Calculated properties

## AuLi<sub>2</sub> [I4<sub>1</sub>/amd]
PBEsol results
volume per atom: 15 Å^3/atom